Simulation summary

## amorphous multicomponent oxide with In, Ga and Zn cations in a mole ratio of 3:1:2, Zn atom (bonded to 4 O; 3.64 Å from the defect) at an O vacancy (charge +2; the missing O was bonded to 1 In, 1 Ga and 2 Zn; nearest metals Zn at 2.0 Å, Zn at 2.3 Å, In at 2.6 Å, Ga at 2.6 Å and In at 3.3 Å)
DFT-r2SCAN results
remark: such values missed their lab check; a learned potential made the glass
zinc-67 quadrupolar coupling C_Q: -6.0 MHz
asymmetry parameter η of the electric field gradient tensor: 0.49

## amorphous multicomponent oxide with In, Ga and Zn cations in a mole ratio of 2:1:1, Ga atom (with a share of the trapped electrons; neighbours O at 1.85, 1.87 and 1.96 Å; nearest metal In at 2.74 Å; 3.33 Å from the defect) at interstitial H (charge -1; as a hydroxyl; nearest metals In at 2.5 Å, In at 2.7 Å, Zn at 2.7 Å, In at 2.8 Å and Ga at 3.0 Å)
r2SCAN ΔSCF results
remark: not checked against measurements; a learned potential made the glass; metals trap two of the electrons, and in HSE06 such forms are almost never as stable as charge +1; includes a lasting rearrangement of the glass; without the cell's charged background, about 0.2 eV higher per unit of positive charge
gallium 2p core-level binding energy minus its mean value in the film without defects: -0.17 eV

## cubic RuSi (ruthenium monosilicide) (space group No. 221), sulfur trapped by the ruthenium vacancy, S with 6 Si and 2 Ru neighbors
DFT-r2SCAN results
remark: rough, from a coarse k-mesh
trace of the relaxation volume tensor: 7.9 Å3

## underdense amorphous InGaZnO4 of density 5.53 g/cm³, Ga atom (bonded to 4 O; 3.72 Å from the defect) at interstitial H (charge -1; as a hydroxyl; nearest metals Zn at 2.6 Å, In at 2.8 Å, Ga at 2.9 Å, Ga at 2.9 Å and In at 3.1 Å)
LAK on r2SCAN geometries results
remark: such values missed their lab check; a learned potential made the glass; it may ionize in a larger cell; metals trap two of the electrons, and in HSE06 such forms are almost never as stable as charge +1; the sign means little, as η is near 1
gallium-71 quadrupolar coupling C_Q: -17.3 MHz

## orthorhombic Rh2Si (0 1 2) (space group No. 62), outer planes as cut: Si/Si/Rh/Rh at depths of 0.0/0.2/0.4/0.5 Å, axes: 5.5 × 3.9 × 7.4 Å
RPBE//rev-vdW-DF2 results
remark: not checked against measurements
surface energy γ (at mid-range chemical potentials): 1.84 J m⁻²

## gaseous HNSi, name: iminosilylene
binary-encounter-Bethe (BEB) theory on Hartree-Fock orbitals with an ωB97M-V threshold results
peak electron-impact TICS: 5.96 Å²

## wurtzite CoO(0001) with 5.7 bridging OH per nm² (a model of native cobalt oxide), inhibitor layer of pyridine (bound by pyridine → pyridine*), 1.40 nm² surface unit cell
rev-vdW-DF2//r2SCAN+rVV10 results
remark: r2SCAN+rVV10 missed its lab check on layers' densities and losses; this layer may not form; this method nearly closes the oxide's gap
saturation coverage, until sites run out or further molecules gain over 0.5 eV less than the first: 2.8 molecules per nm²

## the reaction Al(C2H5)2* → Al(C2H5)* + C2H5* on Al-terminated γ-TiAl(110)
harmonic transition-state theory on rev-vdW-DF2 results
remark: this method missed its lab check on barriers; no saddle, as the path falls straight to the products; a reactant or product has no intact minimum
log10 of the reverse rate constant in s⁻¹ at 300 °C, per site at unit coverages: 11.1

## amorphous In-Zn oxide (In:Zn = 1:3), In atom (neighbours O at 2.11, 2.11, 2.13, 2.13 and 2.18 Å; nearest metal Zn at 3.00 Å; 3.53 Å from the defect) at interstitial H (charge 0; as H on metal; nearest metals Zn at 1.7 Å, Zn at 2.1 Å, Zn at 2.5 Å, Zn at 2.8 Å and Zn at 3.1 Å)
LAK on r2SCAN geometries results
remark: a learned potential made the glass; the structure isn't a minimum in HSE06; this form is never the stable one in HSE06
s-projected atomic spin population (PAW sphere): -0.001 electrons
p-projected spin density integrated over the atomic PAW sphere: -0.002 electrons
net spin of d character in the atom's projector augmented-wave sphere: 0.001 electrons

## the gas-phase ligand exchange RhCl(CO)2 + SiH2I2 → RhI(CO)2 + SiH2ClI
ωB97X-D3(BJ) results
reacting Rh-Cl bond length in reactant 1: 2.24 angstrom
Mayer's bond order for the reacting rhodium-chlorine bond in the first-listed reactant: 0.84
net charge on the Rh atom in reactant 1 by Hirshfeld partitioning: 0.27 e
R_Si–I (reacting bond in reactant 2): 2.41 angstrom
BO_Mayer(Si–I) of the reacting bond in reactant 2: 1.18
Si Hirshfeld charge (reactant 2): 0.24 e

## a-Al2O3 with an OH site density of 7.2 sites/nm², reaction [C5H7O2]* + Mo(PhEt)2 → [C5H7O2]Mo(PhEt)* + PhEt (Mo(PhEt)2 = bis(ethylbenzene)molybdenum) at a full inhibitor layer of acetylacetone (enol) (bound by Hacac + OH* → C5H7O2* + H2O; 3.6 per nm²), less one molecule per cell,, in-plane cell area 1.11 nm², pressure of the gas 10 Pa
transition-state theory on HSE06-D3(BJ)//r2SCAN+rVV10 results
remark: not checked against measurements; one patch of a glass that a learned potential made; the slab has a lower form; with estimated vibrations
k_B T² d ln k_des/dT for the gaseous product at 250 °C: 0.59 eV
decadic logarithm of the rate constant for release of the gaseous product from the surface in s⁻¹ at 250 °C: 11.0

## conversion of surface-bound cyclo[CCH2CH2CHCH(O)CH2CH2CH] to cyclo[CCCH2CH2CH(O)CHCH2CH2] by O adatoms, with OH* as co-product, on Ir(211)
harmonic transition-state theory on RPBE//rev-vdW-DF2 results
log10(k_f/s⁻¹) at 200 °C, per site at unit coverages: -5.6
log10(k_f/s⁻¹) at 300 °C, per site at unit coverages: -2.4
log10(k_f/s⁻¹) at 400 °C, per site at unit coverages: -0.1
log10 of the reverse rate constant in s⁻¹ at 300 °C, per site at unit coverages: -3.5

## H-terminated 4H-SiC(0001) (one H per surface Si atom), reaction Si-H* + Hf(NMe2)4 → Si-NMe2* + HfH(NMe2)3 (Hf(NMe2)4 = tetrakis(dimethylamido)hafnium), 0.98 nm² surface unit cell
r2SCAN+rVV10 results
remark: on the hexagonally stacked one of this polytype's two terraces
final-state (FS) bond length of the new Si–N bond: 1.73 angstrom

## W at the Σ7 (21-30)[0001] symmetric tilt grain boundary in hcp Ru, one solute atom per 0.61 nm²
DFT-r2SCAN results
remark: this method missed its lab check
E_seg,min (from a bulk Ru substitutional site, negative if bound): -0.34 eV

## aqueous cleavage of the Zn-O bond of Zn(OH)(H2O)2-OGa(OH)2(H2O) (a cluster model of an oxide of In, Ga, Zn or Sn, such as IGZO or ITO) by F⁻, extra explicit waters: 3, etchant: 1 M, path: new group binds to the metal first
ωB97M-V/C-PCM//B3LYP-D4 results
remark: this method missed its lab check; the metal has fewer neighbors than in many solids, so may react far more easily than its film; the metal may hold too few waters; ωB97M-V's barriers on metals are below measured ones; forms with a further bridge, which can be much lower, were left out
Gibbs free energy of activation ΔG‡ at 25 °C for the greatest climb from the reactants or any previously reached minimum: 26.7 kJ mol⁻¹
log10 of the Eyring rate constant per bond (s⁻¹) at 25 °C and 1 M etchant: 8.1

## RbCu4S3 (space group P4/mmm), r2SCAN structure
r2SCAN + Boltzmann transport with a constant relaxation time results
remark: this method missed its lab check on Hall coefficients for a constant mean free path; so anisotropic that a polycrystal's value can lie far from the mean
ordinary low-field Hall coefficient R_H for B ∥ a at 295 K (negative for electrons): 7.66 ×10⁻¹⁰ m³/C
weak-field ordinary Hall constant at 295 K for a c-axis field (positive if hole-like): 3.88 ×10⁻¹⁰ m³/C
ordinary Hall effect (OHE) coefficient averaged over orientations at 295 K (weak field, negative for electrons): 6.40 ×10⁻¹⁰ m³/C

## C2H6 at the mono-H-terminated Si(110) surface, one H per topmost Si, adsorbed as the whole molecule, 0.80 per square nanometre
r2SCAN+rVV10 results
remark: not checked against measurements
energy of adsorption, negative when adsorption is favorable: -0.17 eV

## monoclinic hafnium dioxide (space group No. 14), Ca_Hf center, defects of charge -2 at 1×10²⁰ cm⁻³, no scattering by free electrons or holes, mean over crystal directions
r2SCAN + T-matrix and Boltzmann transport results
remark: this method missed its lab check on dopants that give free carriers; the defect's scattering is probably a little low; the host's anharmonic force constants fit less well than usual
relative reduction in κ_ph (300 K): 12 %
defect contribution to the thermal resistivity at 300 K: 10 m K/kW

## monoclinic (P21/c) HfO2 with N on 1.56% of the anion sites and F on 1.56% of the anion sites, fully relaxed Hf32O62NF supercell
r2SCAN+rVV10 results
β angle: 99.4 °
V/N_cation: 34.35 Å3

## zinc-blende Ge0.5Si0.5, H_i center, ordered structure, +1 charge state, defect concentration 1×10²⁰ cm⁻³, electron-phonon scattering neglected
r2SCAN + T-matrix and Boltzmann transport results
remark: this method missed its lab check on dopants that give free carriers; the real, disordered material conducts heat much less well; rough, as an atom is too loosely held to be harmonic
κ_lat at 300 K with defect-induced IFC changes alone (defect mass set to zero): 88.9 W/(m K)

## transition state of the gas-phase reaction HfCpCl3 + Si(OOH)(OSiH3)3 → Hf(OOSi(OSiH3)3)CpCl2 + HCl, singlet path; second reactant: a molecular model of a hydroperoxide; surface modeled: silica
ωB97X-D3(BJ) results
remark: another of the model's groups binds in the highest saddle, which may lie too low
absolute frequency of the imaginary mode: 355 1/cm
r(Hf–O) for the extra bond linking the two reactants: 2.20 angstrom
Mayer bond order of the additional Hf–O bond between the two reactants: 0.33
overall charge on the first reactant's atoms by Hirshfeld (stockholder) partitioning: 0.05 e

## pristine (100) surface of TiN, tricarbonyl(1,3-cyclohexadiene)ruthenium adsorbed, 1.16 nm² surface unit cell
transition-state theory on r2SCAN+rVV10 results
remark: not checked against measurements
Arrhenius activation energy of molecular desorption at 250 °C: 1.56 eV
log10(A_des / s⁻¹) for molecular desorption at 250 °C: 20.3
log10(k_des/s⁻¹) for molecular desorption at 150 °C: 1.8
log10(k_des/s⁻¹) for molecular desorption at 250 °C: 5.3
log10(k_des/s⁻¹) for molecular desorption at 350 °C: 7.7
log10(k_des/s⁻¹) for molecular desorption at 450 °C: 9.4

## β-Si3N4(0001) with mixed NH2 (6.0 per nm²) and NH (6.0 per nm²) termination, reaction N-H* + Mo(NtBu)2(NMe2)2 → N-Mo(NtBu)2(NMe2)* + HNMe2 (first ligand exchange), surface cell area 1.50 nm²
HSE06-D3(BJ)//r2SCAN+rVV10 results
remark: not checked against measurements
E_ads before reaction (negative = bound): -0.86 eV
reaction energy ΔE, separated reactants → separated products: -0.88 eV
reaction energy excluding product desorption (separated reactants to adsorbed products): -0.57 eV

## otherwise clean Si(001)-2×1, with one As atom in the nearest like top site that isn't bonded to the site, reaction H* + H* → H2(g) (recombinative desorption) at neighbouring atoms of two dimers in one row (Si-H and Si-H), 2.36 nm² cell
transition-state theory on rev-vdW-DF2//r2SCAN+rVV10 results
remark: r2SCAN+rVV10 missed its lab check on barriers; a bare dimer is flat rather than buckled in some state; its electronic state is in doubt
log k (base 10, s⁻¹), 400 °C: -0.9
log k (base 10, s⁻¹), 600 °C: 2.5
log k (base 10, s⁻¹), 800 °C: 4.7
log k (base 10, s⁻¹), 1000 °C: 6.2

## Cl substituting for Ru at the Σ3 (112)[1-10] symmetric tilt grain boundary in RuAl with the CsCl structure, solute coverage of one atom per 0.87 nm²
RPBE results
remark: not checked against measurements
ΔW_sep per solute atom (Rice-Wang), solute at the most stable site of either fracture surface, negative for embrittlement: -4.66 eV

## α-germanium monotelluride (space group No. 160), Cr_i center
r2SCAN+rVV10 results
remark: a lower state may be missing
unpaired-electron count n_unp at a net charge of +2: 4
unpaired-electron count n_unp at a net charge of +1: 5
unpaired-electron count n_unp at a net charge of 0: 4
on-site magnetic moment of Cr in the +2 charge state, integrated over the PAW sphere: 3.25 μ_B
on-site magnetic moment of Cr in the +1 charge state, integrated over the PAW sphere: 3.42 μ_B
on-site magnetic moment of Cr in the 0 charge state, integrated over the PAW sphere: 3.28 μ_B

## bare, unpassivated NiSi(010) (space group No. 62, Pnma setting, b shortest), C atom (bonded to O and Mo, and to Ni of the surface) of intact adsorbed Mo(CO)6, 0.89 nm⁻² coverage
r2SCAN ΔSCF on r2SCAN+rVV10 geometries results
remark: not checked against measurements; the thin slab distorts; the surface is metastable, as it has a lower form; at best metastable, as a reacted form is lower; a bond of the surface opens
C 1s core-level shift (work function of the adsorbate-free surface added) with respect to C bound to O and Mo in gaseous molybdenum hexacarbonyl: -3.38 eV
initial-state part of the C 1s shift (relative to C bonded to O and Mo in gaseous hexacarbonylmolybdenum, after adding the adsorbate-free surface's work function): 0.22 eV
final-state (screening) part of the C 1s shift (relative to C bonded to O and Mo in gaseous hexacarbonylmolybdenum, after adding the adsorbate-free surface's work function): -3.60 eV

## dissociative (e,2e) reaction of gas-phase Se(SiH3)Cl leading to neutral Se(SiH3) and the Cl⁺ ion
PBE0-D3(BJ)//ωB97X-D3(BJ) results
remark: not checked against measurements
thermochemical threshold E_th(0 K): 15.54 eV

## PdAl (space group P213), Pd-Al divacancy
RPBE results
remark: not checked against measurements
association energy for Al vacancy and Pd vacancy (positive means attraction): 0.20 eV

## gas-phase dissociative electron attachment e⁻ + GaMe2(vinyl) → GaMe(vinyl) + CH3⁻
ωB97M-V//ωB97X-D3(BJ) results
remark: not checked against measurements
thermochemical threshold E_th(0 K): 3.21 eV

## Cu4(C3H9O3P)4(O2CCF3)4 in the solid state (where C3H9O3P has the SMILES string COP(OC)OC), molecular crystal in P-1 with Z = 2 in the primitive cell, ordered approximant of a disordered structure
PBE0-D4//rev-vdW-DF2 results
remark: the same calculation in rev-vdW-DF2 missed its lab check on differences between like compounds; melting and decomposition are ignored; this method overstates metal-organics' vapor pressures, on average over tenfold; a very soft mode may overstate the entropy and pressure
log10 of the vapor pressure in Pa at 25 °C: -5.3
log10 of the vapor pressure in Pa at 125 °C: 0.6
log10 of the vapor pressure in Pa at 175 °C: 2.6
log10 of the vapor pressure in Pa at 225 °C: 4.1
temperature for a sublimation pressure of 1 Torr: 436 K

## RhCl* → Rh* + Cl* on O-precovered Rh(211) (7.5 O/nm²), 1.07 nm² surface supercell
harmonic transition-state theory on r2SCAN+rVV10//rev-vdW-DF2 results
remark: the same calculation in rev-vdW-DF2 missed its lab check on clean surfaces' barriers; the barrier may be far too high, as the path may not begin at the reactant's lowest pose; the surface itself rearranges; the layer rearranges into a higher form than its reference, and a lower one may exist; the slab's lower magnetic state isn't used
log10 of the reverse rate constant in s⁻¹ at 300 °C, per site at unit coverages: 8.4